DFT results

[HSE] YCuS2 (space group P3m1): calculated smallest direct gap = 3.154 eV, energy relative to the C2/m structure = 5.95 meV/atom, hole mass (harmonic mean over directions) = 0.868 m_e
[sX-LDA] Na3VTe4 (space group R3m), at 4.5 GPa: calculated band gap = 0.55 eV
[r²SCAN] CsSrCO3F (space group P-6m2), (11-20) plane strained biaxially by -1% (remark: doubtful): hole mass (harmonic mean over directions) = 2.112 m_e
[HSE06+D3] AlSCl (space group R3m), under uniaxial strain of +0.8% in the [11-20] direction: lattice constant a = 3.626 Å, lattice constant c = 18.83 Å, density = 2.184 g/cm³, mean distance to the nearest neighbour = 2.150 Å, shortest distance from Al to its first shell of neighbours = 2.076 Å, longest distance from Al to its first shell of neighbours = 2.305 Å [experimental value: unstrained AlSCl (orthorhombic): density = 1.87 g/cm³]